formula; symmetry; functional; remark; magnetization M [μB/atom]
AlVO4; P2/c, #13; r²SCAN+U; -; 0.00
RbHg3Cd3GeAs3S12; R3, #146; r²SCAN+rVV10; -; 0.00
BTe; P63/mmc; HSE06+D3; -; 0.00
WCl3; P-62m; HSE06+D3; -; 0.00
Bi3Te4; R-3m, #166; r²SCAN+rVV10; -; 0.00
Cu3GaSe4; Pmn21, #31; r2SCAN; -; 0.00
CH2; P21/m, #11; HSE06+D3; -; 0.00
NaY2S3; P63/mmc, #194; r2SCAN; -; 0.07
NiBi2; Fm-3m, #225; optB88-vdW; -; 0.00
Cr9O14; R32, #155; r²SCAN+U; -; 0.00
AuAlO2; Pna21, #33; r²SCAN+rVV10; -; 0.00
delafossite CuScO2; R-3m, #166; r²SCAN+U+rVV10; -; 0.00
Cs2HgSiSe4; Fddd; r2SCAN; -; 0.00
Ga2HfSnO7; P-1; HSE06; -; 0.00
Cs2MgHg2Te4; I222; r²SCAN+rVV10; -; 0.00
Na8Cu4Ti3SnO16; P-1, #2; r²SCAN+U; the magnetic order is undecided; 0.12